Simulation summary

Compound  Symmetry  Case  Functional  Remark  Result
β-Si<sub>3</sub>N<sub>4</sub>  -  C–O defect pair (C<sub>Si</sub>–O<sub>N</sub>)  hybrid DFT (HSE06)  C_Si–O_N(-7) can rearrange into a lower defect; the host may rearrange around C_Si–O_N(-7); C_Si–O_N(-7) may not be converged; some electrons of C_Si–O_N(-7) may be the host's own; C_Si(-4) can rearrange into a lower defect; some electrons of C_Si(-4) may be the host's own; C_Si(-4) may not be converged; the host may rearrange around O_N(-3); some electrons of O_N(-3) may be the host's own  binding energy (positive if they attract) (Fermi level at the conduction band's bottom) 0.36 eV
monoclinic HfO2  P21/c  Y on Hf's site next to interstitial Li  DFT (r2SCAN)  some electrons of Y_Hf–Li_i(-2) may be the host's own; some electrons of Li_i(-1) may be the host's own  binding energy (positive if they attract) (Y_Hf(-1) + Li_i(-1) → Y_Hf–Li_i(-2)) -0.07 eV
beta-Ga2O3  C2/m  Al on Ga's site next to Ca on Ga's site  DFT (r2SCAN)  -  binding energy (positive if they attract) (Al_Ga(0) + Ca_Ga(+1) → Al_Ga–Ca_Ga(+1)) 0.65 eV; binding energy (positive if they attract) (Al_Ga(0) + Ca_Ga(0) → Al_Ga–Ca_Ga(0)) 0.07 eV; binding energy (positive if they attract) (Al_Ga(0) + Ca_Ga(-1) → Al_Ga–Ca_Ga(-1)) 0.05 eV
Si-I  -  Al–Bi defect pair (Al<sub>Si</sub>–Bi<sub>Si</sub>)  hybrid DFT (HSE06)  -  binding energy (positive if they attract) (Al_Si(-1) + Bi_Si(+1) → Al_Si–Bi_Si(0)) 0.66 eV
α-quartz SiO<sub>2</sub>  P3<sub>2</sub>21  C–C defect pair (C<sub>O</sub>–C<sub>O</sub>)  hybrid DFT (HSE06)  the host may rearrange around C_O–C_O(+2)  binding energy (positive if they attract) (C_O(0) + C_O(+2) → C_O–C_O(+2)) 4.92 eV
4H-SiC  P6<sub>3</sub>mc  O–O defect pair (O<sub>C</sub>–O<sub>C</sub>)  DFT (r2SCAN)  O_C–O_C(+4) may not be converged  binding energy (positive if they attract) (O_C(+2) + O_C(+2) → O_C–O_C(+4)) -1.59 eV
anatase TiO<sub>2</sub>  I4<sub>1</sub>/amd  Y–H defect pair (Y<sub>Ti</sub>–H<sub>i</sub>)  hybrid DFT (HSE06)  the host may rearrange around Y_Ti(+1)  binding energy (positive if they attract) (Fermi level at the host's own trapped hole's level) -0.03 eV
ordered Hf<sub>0.5</sub>Zr<sub>0.5</sub>O<sub>2</sub>  Pc  La–Y defect pair (La<sub>Zr</sub>–Y<sub>Hf</sub>), modeled as an ordered alloy  DFT (r2SCAN)  the host may rearrange around La_Zr–Y_Hf(+2); the host may rearrange around La_Zr(+1); the host may rearrange around Y_Hf(+1)  binding energy (positive if they attract) (La_Zr(+1) + Y_Hf(+1) → La_Zr–Y_Hf(+2)) 0.40 eV
alpha-Al<sub>2</sub>O<sub>3</sub>  -  C–C defect pair (C<sub>O</sub>–C<sub>O</sub>)  DFT (r2SCAN)  C_O–C_O(+6) may not be converged; a level of C_O–C_O may be missing  binding energy (positive if they attract) (C_O(+3) + C_O(+3) → C_O–C_O(+6)) -0.04 eV
sinoite (Si<sub>2</sub>N<sub>2</sub>O)  -  N–vacancy defect pair (N<sub>O</sub>–V<sub>O</sub>)  hybrid DFT (HSE06)  -  binding energy (positive if they attract) (Fermi level at the valence band's top) -0.23 eV; binding energy (positive if they attract) (Fermi level at mid-gap) 0.04 eV; binding energy (positive if they attract) (Fermi level at the conduction band's bottom) -0.80 eV; binding energy (positive if they attract) (between neutral defects) 0.01 eV
rocksalt MgO  -  Ga–Ga defect pair (Ga<sub>Mg</sub>–Ga<sub>Mg</sub>)  DFT (r2SCAN)  -  binding energy (positive if they attract) (Ga_Mg(+1) + Ga_Mg(+1) → Ga_Mg–Ga_Mg(+2)) -0.43 eV; binding energy (positive if they attract) (Ga_Mg(-1) + Ga_Mg(+1) → Ga_Mg–Ga_Mg(0)) 0.43 eV; binding energy (positive if they attract) (Ga_Mg(-1) + Ga_Mg(-1) → Ga_Mg–Ga_Mg(-2)) -0.12 eV
wurtzite GaN  P63mc  Fe on Ga's site next to interstitial H  DFT (r2SCAN)  -  binding energy (positive if they attract) (Fe_Ga(0) + H_i(+1) → Fe_Ga–H_i(+1)) 0.29 eV; binding energy (positive if they attract) (Fe_Ga(-1) + H_i(+1) → Fe_Ga–H_i(0)) 1.77 eV
bixbyite In<sub>2</sub>O<sub>3</sub>  Ia-3  Ga–Mo defect pair (Ga<sub>In</sub>–Mo<sub>In</sub>)  hybrid DFT (HSE06)  -  binding energy (positive if they attract) (Ga_In(0) + Mo_In(+3) → Ga_In–Mo_In(+3)) 0.21 eV; binding energy (positive if they attract) (Ga_In(0) + Mo_In(+2) → Ga_In–Mo_In(+2)) 0.15 eV; binding energy (positive if they attract) (Ga_In(0) + Mo_In(+1) → Ga_In–Mo_In(+1)) 0.01 eV
A-type La<sub>2</sub>O<sub>3</sub>  -  Y–vacancy defect pair (Y<sub>La</sub>–V<sub>La</sub>)  hybrid DFT (HSE06)  -  binding energy (positive if they attract) (Y_La(0) + v_La(-3) → Y_La–v_La(-3)) 0.04 eV
zinc-blende GaAs  F-43m  In on Ga's site next to O on As's site  hybrid DFT (HSE06)  the host may rearrange around O_As(-1)  binding energy (positive if they attract) (In_Ga(0) + O_As(-1) → In_Ga–O_As(-1)) 0.54 eV
w-AlN  -  Si–N defect pair (Si<sub>Al</sub>–N<sub>i</sub>)  hybrid DFT (HSE06)  the host may rearrange around Si_Al–N_i(-2)  binding energy (positive if they attract) (Si_Al(+1) + N_i(-3) → Si_Al–N_i(-2)) 2.01 eV